{"compound": "Li3Co9O16", "space_group": "P1", "method": "HSE", "largest unsigned sphere-projected magnetic moment among cobalt sites [Bohr magnetons]": 2.47}
{"compound": "Ba2In3Sn", "space_group": "Pmm2", "method": "r²SCAN", "DOS(EF) [per eV per atom]": 0.39}
{"compound": "MgNiGe2", "space_group": "P4/nmm", "method": "r²SCAN", "perceptual lightness L*": 79, "CIELAB red-green coordinate a*": -3, "CIELAB b* (+ yellow, − blue)": -3, "colour coordinate C* (CIELAB)": 4}
{"compound": "Hf5Rh3", "space_group": "P4/mmm", "method": "r²SCAN", "remark": "metallic, and in good metals electrons carry most of the heat", "B/G": 2.83, "vl [km/s]": 4.21, "sound velocity vT (shear mode) [km/s]": 2.06, "Debye velocity [km/s]": 2.32, "Debye temperature θD [K]": 262, "κph,min [W m-1 K-1]": 0.67}
{"compound": "FeRh6Cu", "space_group": "P4/mmm", "method": "r²SCAN", "interband part of Im ε(ω) at a photon energy of 0.5 eV": 138, "interband part of Im ε(ω) at a photon energy of 0.75 eV": 98, "interband part of Im ε(ω) at a photon energy of 1 eV": 89, "interband part of Im ε(ω) at a photon energy of 1.25 eV": 58, "interband part of Im ε(ω) at a photon energy of 1.5 eV": 48, "interband part of Im ε(ω) at a photon energy of 2 eV": 31}
{"compound": "EuMnSbF", "space_group": "P4/nmm", "method": "r2SCAN shifted to the HSE06 gap", "calculated absorption onset energy minus bandgap [eV]": 0.11, "direct optical absorption onset E_onset at 10 μm⁻¹ [eV]": 1.59, "α at 589 nm (direct transitions only) [per μm]": 21, "maximum theoretical PV efficiency for a 0.5-micrometer-thick absorber (direct absorption only) [%]": 29.9}
{"compound": "Ca2ThPuN4", "space_group": "P2/m", "method": "r²SCAN", "Vzz(Th) [×10²¹ V/m²]": 34.3, "electric field gradient asymmetry η at the thorium nucleus": 0.10, "Th quadrupolar coupling constant CQ (absolute value) [MHz]": 2581, "highest-frequency Th NQR line [MHz]": 773}
{"compound": "LaMgCdGe2", "space_group": "I-4m2", "method": "r²SCAN", "reflectance at 450 nm [%]": 49, "reflectance at 550 nm [%]": 56, "reflectance at 633 nm [%]": 57, "reflectance at 650 nm [%]": 56}
{"compound": "Mg3NpO6", "space_group": "R-3", "method": "r2SCAN+U", "net spin moment [μ_B/atom]": 0.00}
{"compound": "SnSiP", "space_group": "Cmcm", "method": "r2SCAN+rVV10", "elastic stiffness constant C11 [GPa]": 141, "elastic stiffness constant C12 [GPa]": 30.4, "elastic stiffness constant C13 [GPa]": 39.4, "elastic stiffness constant C22 [GPa]": 71.1, "elastic stiffness constant C23 [GPa]": 45.8, "elastic stiffness constant C33 [GPa]": 108}
{"compound": "EuNiIn2", "space_group": "Cmcm", "method": "r²SCAN", "average Bader charge of Eu [e]": 1.23, "average Bader charge of Ni [e]": -0.75, "average Bader charge of In [e]": -0.24}
{"compound": "Pb2TmPaS6", "space_group": "R3", "method": "r2SCAN+rVV10", "shortest Pa–S distance [Å]": 2.62, "shortest Tm–S distance [Å]": 2.65, "shortest Pb–S distance [Å]": 2.95}